According to B3LYP-D4/C-PCM with no outer waters, aqueous [Zr(C6H6NO6)(OH)(H2O)3] (dodecahedral, singlet, ligand bound by 1 amine N and 3 carboxyl O; ligand, in any protonation state: nitrilotriacetate) has a shortest Zr–O bond distance to the ligand's carboxyl O of 2.146 Å, a longest Zr–O(carboxyl) bond length of 2.179 Å, a Zr–N(amine) distance of 2.474 Å, a Zr–O distance to the hydroxido ligand of 2.011 Å, a length of the shortest Zr–OH₂ bond of 2.289 Å and a longest Zr–O(aqua) distance of 2.379 Å.